Formula, System, Theory, Remark, Result
Si–O bond-breaking step in the wet etching of SiO2 (modeled by the SiF3-OSiH3 cluster) by aqueous HO2⁻ with retention of the etchant's O–O bond, "extra explicit waters: 3, etchant: 1 M, mechanism: associative", r2SCAN-D4/SMD//B3LYP-D4, this method missed its lab check, "Gibbs energy of the reactant complex relative to the separated reactants (25 °C) 18.7 kJ/mol; Gibbs energy of the first intermediate relative to the separated reactants (adduct, 25 °C) -57.3 kJ/mol; Gibbs energy of the second transition state relative to the separated reactants (Si-O forms, 25 °C) -37.5 kJ/mol; Gibbs energy of the second intermediate relative to the separated reactants (adduct, 25 °C) -46.1 kJ/mol; Gibbs energy of the third transition state relative to the separated reactants (3 H transfers, 25 °C) -31.7 kJ/mol; Gibbs energy of the third intermediate relative to the separated reactants (adduct, 25 °C) -48.2 kJ/mol"
Ge–H oxidation reaction between Ge(OH)3-H and H2O2 in water, "stepwise oxidative pathway, 1 M etchant, 3 added explicit waters", ωB97M-V/SMD//B3LYP-D4, this method missed its lab check, "Gibbs energy of the reactant complex relative to the separated reactants (25 °C) 22.2 kJ/mol; Gibbs energy of the first transition state relative to the separated reactants (Ge-O forms and 2 H transfers, 25 °C) 78.7 kJ/mol; Gibbs energy of the intermediate relative to the separated reactants (adduct, 25 °C) 75.7 kJ/mol; Gibbs energy of the product complex relative to the separated reactants (25 °C) -356.6 kJ/mol"
In–O bond-breaking step in the wet etching of In2O3 (modeled by the In(OH)2(H2O)-OIn(OH)2(H2O) cluster) by aqueous HO2⁻ with retention of the etchant's O–O bond, "extra explicit waters: 3, etchant: 1 M, path: new group binds to the metal first", ωB97M-V/SMD//B3LYP-D4, "this method missed its lab check; includes the metal's uptake of water; the metal may hold too few waters; forms with a further bridge, which can be much lower, were left out", "Gibbs energy of the reactant complex relative to the separated reactants (25 °C) -63.5 kJ/mol; Gibbs energy of the first intermediate relative to the separated reactants (with the bond whole and a new group other than water on the metal, 25 °C) -62.4 kJ/mol; Gibbs energy of the second transition state relative to the separated reactants (2 H transfers, 25 °C) -54.5 kJ/mol; Gibbs energy of the second intermediate relative to the separated reactants (with the bond whole and a new group other than water on the metal, 25 °C) -70.3 kJ/mol; Gibbs energy of the third transition state relative to the separated reactants (In-O breaks, 25 °C) -30.2 kJ/mol; Gibbs energy of the product complex relative to the separated reactants (25 °C) -40.0 kJ/mol"
"aqueous oxidation of the Si-Ge bond of SiH-Ge at a corner of a ten-atom cage cut from silicon and capped with H, as on a (111) face, with Si elsewhere (a cluster model of SiGe) by HO2⁻", "stepwise oxidative pathway, 1 M etchant, 3 added explicit waters", r2SCAN-D4/SMD//B3LYP-D4, this method missed its lab check, "Gibbs energy of the reactant complex relative to the separated reactants (25 °C) 20.4 kJ/mol; Gibbs energy of the first transition state relative to the separated reactants (Si-O forms, 25 °C) 35.1 kJ/mol; Gibbs energy of the intermediate relative to the separated reactants (adduct, 25 °C) 10.7 kJ/mol; Gibbs energy of the second transition state relative to the separated reactants (Ge-O forms, Si-Ge breaks and O-O breaks, 25 °C) 22.8 kJ/mol; Gibbs energy of the product complex relative to the separated reactants (25 °C) -383.9 kJ/mol"
the aqueous cleavage of the Si-N bond of Si(OH)3-NH2 (a cluster model of silicon nitride) by HF with H3PO4, "3 further explicit waters, etchant at 1 mol/L, its parts already together, associative path", PBE0-D3(BJ)/SMD//B3LYP-D4, this method missed its lab check, "Gibbs energy of the reactant complex relative to the separated reactants (25 °C) -19.7 kJ/mol; Gibbs energy of the first transition state relative to the separated reactants (Si-F forms and H transfer, 25 °C) 1.3 kJ/mol; Gibbs energy of the intermediate relative to the separated reactants (adduct, 25 °C) -46.1 kJ/mol; Gibbs energy of the second transition state relative to the separated reactants (Si-N breaks, 25 °C) -19.3 kJ/mol; Gibbs energy of the product complex relative to the separated reactants (25 °C) -84.0 kJ/mol"
Al-N bond breaking by HF(aq) plus H3O⁺(aq) in AlN modeled as an Al(OH)2(H2O)-NHAl(OH)2(H2O) cluster, "with 3 extra waters treated explicitly, 1 mol L⁻¹ preassembled etchant, metal first coordinates the incoming group", r2SCAN-D4/SMD//B3LYP-D4, "this method missed its lab check; includes the metal's uptake of water; the metal may hold too few waters; forms with a further bridge, which can be much lower, were left out", "Gibbs energy of the reactant complex relative to the separated reactants (25 °C) -74.8 kJ/mol; Gibbs energy of the first transition state relative to the separated reactants (Al-F forms and H transfer, 25 °C) -21.4 kJ/mol; Gibbs energy of the intermediate relative to the separated reactants (with the bond whole and a new group other than water on the metal, 25 °C) -102.5 kJ/mol; Gibbs energy of the second transition state relative to the separated reactants (Al-N breaks and H transfer, 25 °C) -30.5 kJ/mol; Gibbs energy of the product complex relative to the separated reactants (25 °C) -129.4 kJ/mol"
the aqueous cleavage of the Si-C bond of Si(CH3)2(OH)-CH3 (a cluster model of a low-k organosilicate) by acid hydrolysis with H3O⁺, "3 further explicit waters, etchant at 1 mol/L, dissociative path", ωB97M-V/C-PCM//B3LYP-D4, "this method missed its lab check; probably too high, as the hydronium must stay beside the bond", "Gibbs energy of the reactant complex relative to the separated reactants (25 °C) 29.4 kJ/mol; Gibbs energy of the first transition state relative to the separated reactants (Si-C breaks and 2 H transfers, 25 °C) 159.0 kJ/mol; Gibbs energy of the first intermediate relative to the separated reactants (with the bond broken and nothing in its place, 25 °C) 109.7 kJ/mol; Gibbs energy of the second intermediate relative to the separated reactants (with the bond broken and nothing in its place, 25 °C) 117.1 kJ/mol; Gibbs energy of the product complex relative to the separated reactants (25 °C) -66.5 kJ/mol"
the aqueous cleavage of the Si-N bond of Si(NH2)2(OH)-NH2 (a cluster model of silicon nitride) by HF2⁻, "3 further explicit waters, etchant at 1 mol/L, associative path", r2SCAN-D4/SMD//B3LYP-D4, this method missed its lab check, "Gibbs energy of the reactant complex relative to the separated reactants (25 °C) -1.9 kJ/mol; Gibbs energy of the first transition state relative to the separated reactants (Si-F forms, 25 °C) 27.0 kJ/mol; Gibbs energy of the first intermediate relative to the separated reactants (adduct, 25 °C) -32.1 kJ/mol; Gibbs energy of the second intermediate relative to the separated reactants (adduct, 25 °C) -38.7 kJ/mol; Gibbs energy of the second transition state relative to the separated reactants (Si-N breaks, 25 °C) -26.1 kJ/mol; Gibbs energy of the product complex relative to the separated reactants (25 °C) -41.4 kJ/mol"
the aqueous cleavage of the Si-O bond of SiF3-OPO(OH)2 (a cluster model of phosphosilicate glass) by water, "3 further explicit waters, in pure water, associative path", ωB97M-V/SMD//B3LYP-D4, this method missed its lab check, "Gibbs energy of the reactant complex relative to the separated reactants (25 °C) -10.2 kJ/mol; Gibbs energy of the first transition state relative to the separated reactants (Si-O forms, 25 °C) -3.9 kJ/mol; Gibbs energy of the first intermediate relative to the separated reactants (adduct, 25 °C) -28.0 kJ/mol; Gibbs energy of the second transition state relative to the separated reactants (H transfer, 25 °C) -18.3 kJ/mol; Gibbs energy of the second intermediate relative to the separated reactants (adduct, 25 °C) -38.1 kJ/mol; Gibbs energy of the third transition state relative to the separated reactants (Si-O breaks, 25 °C) -22.1 kJ/mol"
H3O⁺-promoted hydrolysis of the Si–N bond of the Si3N4 model cluster Si(NH2)(OH)2-NHSiH3 in water, "extra explicit waters: 3, etchant: 1 M, mechanism: associative", DLPNO-CCSD(T)/CBS//B3LYP-D4 plus ωB97M-V/SMD solvation, this method missed its lab check, "Gibbs energy of the reactant complex relative to the separated reactants (25 °C) -12.5 kJ/mol; Gibbs energy of the first transition state relative to the separated reactants (Si-O forms, 25 °C) 6.6 kJ/mol; Gibbs energy of the first intermediate relative to the separated reactants (adduct, 25 °C) -5.5 kJ/mol; Gibbs energy of the second intermediate relative to the separated reactants (adduct, 25 °C) 10.3 kJ/mol; Gibbs energy of the third transition state relative to the separated reactants (H transfer, 25 °C) 11.8 kJ/mol; Gibbs energy of the third intermediate relative to the separated reactants (adduct, 25 °C) -41.1 kJ/mol"
aqueous cleavage of the Si-O bond of Si(CH3)3-OSi(OH)3 (a cluster model of a silylated oxide or low-k film) by HCl, "direct mechanism with no adduct intermediate, 3 additional explicit waters, preformed etchant complex at 1 mol/L", ωB97M-V/C-PCM//B3LYP-D4, this method missed its lab check, "Gibbs energy of the reactant complex relative to the separated reactants (25 °C) 15.2 kJ/mol; Gibbs energy of the transition state relative to the separated reactants (Si-Cl forms, Si-O breaks and H transfer, 25 °C) 91.5 kJ/mol; Gibbs energy of the product complex relative to the separated reactants (25 °C) 47.7 kJ/mol"
aqueous cleavage of the Si-F bond of Si(SiH3)3-F (a cluster model of silicon after a halogen's etch) by HO2⁻ (keeping its O-O bond), "extra explicit waters: 3, etchant: 1 M, mechanism: associative", r2SCAN-D4/SMD//B3LYP-D4, this method missed its lab check, "Gibbs energy of the reactant complex relative to the separated reactants (25 °C) 17.2 kJ/mol; Gibbs energy of the first transition state relative to the separated reactants (Si-O forms, 25 °C) 34.4 kJ/mol; Gibbs energy of the intermediate relative to the separated reactants (adduct, 25 °C) -27.4 kJ/mol; Gibbs energy of the second transition state relative to the separated reactants (Si-F breaks, 25 °C) 0.2 kJ/mol; Gibbs energy of the product complex relative to the separated reactants (25 °C) -18.5 kJ/mol"